Computed values

rev-vdW-DF2 gives a single Ge adatom on one-layer MoSe2 (remark: not checked against measurements; functionals disagree on its spin) an energy change on adsorbing an isolated atom on the surface (negative if bound) of -1.226 eV.
r2SCAN molecular dynamics predicts that one impact of a neutral 25 eV Kr atom on Si(100)-(2×1) surface with all dimers doubly occupied by Br (one per dimer atom) (at normal incidence onto a 0 K slab, aimed 0.1 Å from the highest Si, flight line 0.77 Å from Br (height 2.1 Å above the top) and 0.10 Å from Si (at the top)) (remark: not checked against measurements; one trajectory, not a mean) has a post-relaxation number of broken bonds between the remaining slab atoms of 3 and a newly formed bond count in the slab among the atoms that remain, after relaxation of 5.